First-principles data

At the DFT-HSE06 level, MnRbH₂Cl₈ in P1̄ shows a calculated minimum direct band gap of 1.30 eV.

At the r²SCAN with HSE06 band edges level, an O interstitial in Nb₃Bi₇O₁₈ in P1 (under the most favorable growth conditions for the defect) (remark: further charges may be stable) shows a formation energy with the Fermi level at midgap of 0.86 eV.

According to DFT-r2SCAN, Cs4CaF5 in I4/m has a 5p orbital population per Cs atom (occupied states) of 5.9, a normalized first moment of the occupied Cs 5p projected density of states about the VBM of -10.81 eV, a 2p orbital population per F atom (occupied states) of 5.8 and a normalized first moment of the occupied F 2p projected density of states about the VBM of -6.31 eV.

At the DFT-r2SCAN level, RuCoBaO₅ in P1̄ shows a spin-wave stiffness of 1030 meV Å² and an exchange stiffness A of 4.0 pJ/m.

According to DFT-r2SCAN, the 193Ir Mössbauer parameters of SnIn₂Ir₂RuY₃ in Amm2 has an Ir Mössbauer ΔE_Q of 4.69 mm/s, an Ir-site V_zz of 30.0 ×10²¹ V/m² and an EFG asymmetry (Ir) of 0.28.

According to DFT-r2SCAN, IrAuS₂ in R3̄m has an Au-site V_zz of -49.3 ×10²¹ V/m², an EFG asymmetry (Au) of 0.00, a size of the Au NMR quadrupolar coupling C_Q of 652 MHz, a highest ν_NQR(Au) of 326 MHz, an Ir-site V_zz of 14.5 ×10²¹ V/m² and an EFG asymmetry (Ir) of 0.00.

According to DFT-r2SCAN, IrNi₂Mn in P4/mmm has an Ir-site V_zz of -3.46 ×10²¹ V/m², an EFG asymmetry (Ir) of 0.00, a size of the Ir NMR quadrupolar coupling C_Q of 68.3 MHz and a highest ν_NQR(Ir) of 34.2 MHz.

According to r²SCAN+rVV10, AuNaCl₆ in C2/m has a size of the Au NMR quadrupolar coupling C_Q of 29.4 MHz and a highest ν_NQR(Au) of 15.0 MHz.

At the DFT-r2SCAN level, K₂N₂F in C2/m shows a distance to the convex hull of 34 meV atom⁻¹, a cohesive energy per atom of 3.70 eV atom⁻¹ and a crystallographic density D_x of 2.23 g/cc.

At the DFT-r2SCAN level, Ba8In in I4/mmm shows an In-site V_zz of 4.42 ×10²¹ V/m², a size of the In NMR quadrupolar coupling C_Q of 82.5 MHz and a highest ν_NQR(In) of 13.8 MHz.

At the HSE06 + SOC level, holes in Sr2BN2Cl in Pnma shows a highest power factor normalised by the relaxation time at 600 K of 19 ×10¹⁰ W/(m K² s) and a highest power factor normalised by the relaxation time at 900 K of 20 ×10¹⁰ W/(m K² s).

According to r²SCAN + SOC, AlCo₆Sc₅ in Cmmm has a magnetocrystalline anisotropy constant of 0.028 MJ/m³ and a MAE of 0.0051 meV per magnetic atom.